DFT results

With DFT-r2SCAN, we obtain for Ta6Fe5Co (Immm) a plasma frequency of 4.29 eV, a rms Fermi velocity of 4.08 ×10⁵ m/s, a resistivity times mean free path of 11.9 ×10⁻¹⁶ Ω m², a lowest plasma frequency of 4.15 eV, a highest plasma frequency of 4.37 eV and a resistivity times mean free path along best axis of 11.2 ×10⁻¹⁶ Ω m².
Calculations on YZrPd6 (P4/mmm) with DFT-r2SCAN yield a plasma frequency of 4.10 eV, a rms Fermi velocity of 7.60 ×10⁵ m/s, a resistivity times mean free path of 23.6 ×10⁻¹⁶ Ω m², a lowest plasma frequency of 4.09 eV, a highest plasma frequency of 4.14 eV and a resistivity times mean free path along best axis of 22.9 ×10⁻¹⁶ Ω m².
With DFT-r2SCAN, we obtain for V4C3 (R-3m) a plasma frequency of 2.73 eV, a rms Fermi velocity of 2.18 ×10⁵ m/s, a resistivity times mean free path of 15.4 ×10⁻¹⁶ Ω m², a lowest plasma frequency of 2.04 eV, a highest plasma frequency of 3.02 eV and a resistivity times mean free path along best axis of 13.1 ×10⁻¹⁶ Ω m².
Calculations on hexagonal Ca2Cu2SbP (P-6m2) with DFT-r2SCAN yield a plasma frequency of 0.78 eV, a rms Fermi velocity of 2.66 ×10⁵ m/s, a resistivity times mean free path of 267 ×10⁻¹⁶ Ω m², a lowest plasma frequency of 0.49 eV, a highest plasma frequency of 0.90 eV and a resistivity times mean free path along best axis of 232 ×10⁻¹⁶ Ω m².
Calculations on YCu4In (F-43m) with DFT-r2SCAN yield a plasma frequency of 0.91 eV, a rms Fermi velocity of 3.62 ×10⁵ m/s and a resistivity times mean free path of 257 ×10⁻¹⁶ Ω m².
Calculations on NiPd2B (Pmma) with DFT-r2SCAN yield a plasma frequency of 4.19 eV, a rms Fermi velocity of 4.24 ×10⁵ m/s, a resistivity times mean free path of 12.7 ×10⁻¹⁶ Ω m², a lowest plasma frequency of 3.40 eV, a highest plasma frequency of 4.64 eV and a resistivity times mean free path along best axis of 10.3 ×10⁻¹⁶ Ω m².
Calculations on Sr2MgIrGa2 (Ibam) with DFT-r2SCAN yield a plasma frequency of 2.52 eV, a rms Fermi velocity of 3.35 ×10⁵ m/s, a resistivity times mean free path of 28.2 ×10⁻¹⁶ Ω m², a lowest plasma frequency of 2.34 eV, a highest plasma frequency of 2.74 eV and a resistivity times mean free path along best axis of 24.3 ×10⁻¹⁶ Ω m².
With DFT-r2SCAN, we obtain for Y4Ni11In20 (C2/m) a plasma frequency of 3.36 eV, a rms Fermi velocity of 4.68 ×10⁵ m/s, a resistivity times mean free path of 21.4 ×10⁻¹⁶ Ω m², a lowest plasma frequency of 1.86 eV, a highest plasma frequency of 5.10 eV and a resistivity times mean free path along best axis of 9.56 ×10⁻¹⁶ Ω m².